Simulation summary

Task: estimate the SCAN result for FeIr2Al4 (I4/mmm).
Answer: density of states within about 0.2 eV of the Fermi energy 0.240 states/eV per atom

Q: What does PET-OMat-S (machine-learned potential) give for InGa2Sc3N6 (Amm2) (remark: without LO-TO splitting)?
A: The highest-frequency Γ mode without LO–TO splitting is 686 cm-1.

Q: What does rev-vdW-DF2 give for Pb3Cd2S5 (R3m)?
A: The computed VBM–CBM gap is 1.02 eV.

Q: What does PET-OMat-S (machine-learned potential) give for YNi4Cd (F-43m)?
A: The min. optical phonon freq. at Γ (imag. as negative) is 124.5 cm-1.

Task: estimate the PBEsol result for Ba2CuAuAs2 (C2/m) (+0.75% shear strain between [010] and [100]).
Answer: density of states within about 0.4 eV of the Fermi energy 0.187 states/eV per atom, strain-induced change in total energy 0.157 meV atom⁻¹ and tangential stress 0.260 GPa

Q: What does evGW0@r²SCAN give for Cd2HgSe3 (Imm2)?
A: The computed VBM–CBM gap is 0.83 eV.

Task: estimate the HSE06+BSE result for C4H12F4O2Se2Sn2 (P-1).
Answer: Eb (lowest direct exciton) 1.696 eV, first bright exciton energy EX 3.344 eV and RI at 589 nm (incl. excitons) 1.933

Task: estimate the Stillinger-Weber (force field) result for ordered Cd0.75Hg0.25Te (Amm2).
Answer: atomic volume 33.9 Å³/atom

Task: estimate the PBEsol result for LaAu4Sn3 (P4/mmm).
Answer: atomic volume 23.2 Å³/atom

Q: What does rVV10 give for HfWS3Se (R3m) (on the lattice of TiWS3Se)?
A: The density of states within about 0.2 eV of the Fermi energy is 0.250 states/eV per atom.

Q: What does WC give for B6P3BiSb2 (P3m1)?
A: The computed VBM–CBM gap is 0.00 eV.

Q: What does LDA give for Mg3Cu4Al (I4/mmm)?
A: The formation enthalpy is -0.11 eV/atom.

Q: What does PBEsol give for Cu8Ge (I4/mmm) (+1% biaxial strain in the (001) plane, other dimensions held)?
A: The density of states within about 0.2 eV of the Fermi energy is 0.299 states/eV per atom, the strain-induced change in total energy is 2.247 meV atom⁻¹ and the half-trace of the in-plane stress tensor (compression negative) is 3.146 GPa.

Task: estimate the r²SCAN result for In2Al6N5As3 (P3m1) (remark: doubtful).
Answer: formation enthalpy -0.68 eV/atom

Q: What does optB88-vdW give for UNi4Sn (F-43m) (remark: doubtful: the cells may be in different spin or electronic states, so their differences needn't come from the stated change)?
A: The density of states within about 0.2 eV of the Fermi energy is 1.964 states/eV per atom and the largest local spin magnetic moment μ_spin is 0.000 μ_B.

Q: What does PET-OMat-S (machine-learned potential) give for AlFe2Si (Fm-3m)?
A: The formation enthalpy is -0.46 eV/atom.